First-principles data

Q: What does r2SCAN+rVV10 give for a polar Pca2_1 ZrO2(111) slab between the (0001) faces of two ruthenium electrodes shorted together (6 cation planes thick, hcp Ru strained to fit the film, abrupt single-domain model, polarization counted from cubic fluorite, with 1/2 O removed and 1/2 N added for each outermost cation at its top interface, polarized away from the top interface, at the interface that the polarization points toward) (remark: not checked against measurements)?
A: The interlayer spacing between the last cation layer of the film and the first electrode layer is 2.79 angstrom, the interface-plane rumpling on the electrode side is 0.15 angstrom, the Q_Bader/A of the electrode's nearer half is -0.77 e/nm², the average Bader charge per O atom in the film's outermost O layer is -1.28 e and the maximum vertical offset Δz of the film's O from its outermost cations (positive toward the electrode) is 0.79 angstrom.

Q: What does r2SCAN+rVV10 give for a shorted capacitor of tetragonal (P4mm) PbZr0.5Ti0.5O3 (001) between V(001) electrodes (17 cation planes thick, ending in PbO, ordered alloy, bcc V strained to fit the film, single domain, at the interface that the polarization points toward) (remark: not checked against measurements; the electrode is strained by up to 5.3%; an interface reacted)?
A: The interlayer spacing between the last cation layer of the film and the first electrode layer is 2.38 angstrom, the interface-plane rumpling on the electrode side is 0.70 angstrom, the Q_Bader/A of the electrode's nearer half is 2.07 e/nm², the average Bader charge per O atom in the film's outermost O layer is -1.25 e and the maximum vertical offset Δz of the film's O from its outermost cations (positive toward the electrode) is -0.03 angstrom.

Q: What does r2SCAN+rVV10 give for a shorted capacitor of polar (Pca21) ZrO2 (001) between W(110) electrodes (8 cation planes thick, bcc W strained to fit the film, abrupt single-domain model, polarization counted from cubic fluorite, with 1/2 F added for each outermost cation at its top interface, polarized away from the top interface, at the interface that the polarization points away from) (remark: not checked against measurements)?
A: The interlayer spacing between the last cation layer of the film and the first electrode layer is 3.10 angstrom, the interface-plane rumpling on the electrode side is 0.27 angstrom, the Q_Bader/A of the electrode's nearer half is 5.21 e/nm², the average Bader charge per F atom in the film's outermost F layer is -0.80 e, the average Bader charge per O atom in the film's outermost O layer is -1.25 e and the maximum vertical offset Δz of the film's F from its outermost cations (positive toward the electrode) is 1.19 angstrom.

Task: estimate the r2SCAN+rVV10 result for a polar o-phase (Pca21) Hf0.5Zr0.5O2 (001) layer between two grounded Si-terminated CoSi2 (001) contacts (8 cation planes thick, ordered alloy, fluorite-type CoSi2 strained to fit the film, abrupt single-domain model, polarization counted from cubic fluorite, with 1/2 H added for each outermost cation at its top interface, polarized toward the top interface, at the interface that the polarization points toward) (remark: not checked against measurements; the electrode is strained by up to 5.1%).
Answer: interlayer spacing between the last cation layer of the film and the first electrode layer 2.44 angstrom, interface-plane rumpling on the electrode side 0.26 angstrom, Q_Bader/A of the electrode's nearer half 4.30 e/nm², average Bader charge per H atom in the film's outermost H layer -0.73 e, average Bader charge per O atom in the film's outermost O layer -1.49 e and maximum vertical offset Δz of the film's H from its outermost cations (positive toward the electrode) 1.01 angstrom

Task: estimate the r2SCAN+rVV10 result for an orthorhombic (Pca2_1) Hf0.5Zr0.5O2(001) ferroelectric capacitor with Ti-terminated TiN(111) electrodes at zero bias (8 cation planes thick, ordered alloy, rock-salt TiN strained to fit the film, abrupt single-domain model, polarization counted from cubic fluorite, with Mo in place of the metal of the electrode's first plane at its top interface, polarized toward the top interface, at the interface that the polarization points toward) (remark: not checked against measurements).
Answer: interlayer spacing between the last cation layer of the film and the first electrode layer 2.51 angstrom, interface-plane rumpling on the electrode side 0.41 angstrom, Q_Bader/A of the electrode's nearer half 0.26 e/nm², average Bader charge per O atom in the film's outermost O layer -1.27 e and maximum vertical offset Δz of the film's O from its outermost cations (positive toward the electrode) 1.19 angstrom

Task: estimate the r2SCAN+rVV10 result for a shorted capacitor of wurtzite ZnO (0001) between Ni(111) electrodes (8 cation planes thick, fcc Ni strained to fit the film, abrupt single-domain model, at the interface that the polarization points toward) (remark: not checked against measurements).
Answer: interlayer spacing between the last cation layer of the film and the first electrode layer 2.26 angstrom, interface-plane rumpling on the electrode side 0.12 angstrom, Q_Bader/A of the electrode's nearer half -1.39 e/nm², mean magnetic moment in the electrode's first plane 0.73 μB, average Bader charge per O atom in the film's outermost O layer -1.24 e and maximum vertical offset Δz of the film's O from its outermost cations (positive toward the electrode) -0.70 angstrom

Task: estimate the r2SCAN+rVV10 result for a hexagonal wurtzite Al0.67Sc0.33N(0001) slab between the Ti-terminated (111) surfaces of two TiN electrodes shorted together (8 cation planes thick, ordered alloy with zigzag chains of the rarer cation, rock-salt TiN strained to fit the film, abrupt single-domain model, with Ta in place of the metal of the electrode's first plane at its top interface, polarized away from the top interface, at the interface that the polarization points toward) (remark: not checked against measurements; the electrode is strained by up to 5.6%; an electrode reconstructed).
Answer: interlayer spacing between the last cation layer of the film and the first electrode layer 2.58 angstrom, interface-plane rumpling on the electrode side 0.28 angstrom, Q_Bader/A of the electrode's nearer half 0.31 e/nm², average Bader charge per N atom in the film's outermost N layer -2.23 e and maximum vertical offset Δz of the film's N from its outermost cations (positive toward the electrode) -0.51 angstrom